At the PBEsol+DMFT level, Nb4W2CoNi [R-3m] (-1% biaxial strain in the (0001) plane) shows a largest instantaneous d-shell moment m_inst of 1.734 μB.